Computed values

formula	method	remark	result
GdNbO4(22-1) with an Ag(111) overlayer, coincidence cell 4	r2SCAN+rVV10	this method failed a lab check: work of separation	work per unit area to separate the interface into two free surfaces 0.794 J/m2
Ir(111) with a Pt2Te3(0001) overlayer	r2SCAN+rVV10	-	work per unit area to separate the interface into two free surfaces 1.94 J/m2; minimum distance across the interface d_min 2.57 Å; work function of the film minus that of the substrate -0.918 eV
GaS/MoTeSe vdW heterojunction	r2SCAN+rVV10	-	Eb 14.7 meV/Å^2; interface spacing 3.51 Å; interface dipole potential step -0.0640 eV
RbYS2(10-14) with a NbPd3(101) overlayer	r2SCAN+rVV10	-	minimum distance across the interface d_min 2.53 Å; interfacial dipole energy 1.29 eV
ZrSe2(0001)/trigonal SiO2(01-11) interface	r2SCAN+rVV10 with HSE06 band edges	-	band offset VBM(film) − VBM(substrate) 3.75 eV; band offset CBM(film) − CBM(substrate) -3.27 eV
Bi2Te3(0001) with a Cs2ZrCl6(111) overlayer	r2SCAN+rVV10	-	work per unit area to separate the interface into two free surfaces 0.185 J/m2; minimum distance across the interface d_min 3.81 Å; interfacial dipole energy -0.194 eV
Fm-3m Au(100) on C2/c SrAl4O7(100)	r2SCAN+rVV10	this method failed a lab check: work of separation	work per unit area to separate the interface into two free surfaces 0.645 J/m2
cubic perovskite BaNbO3	DFT-r2SCAN	-	bulk modulus 185 GPa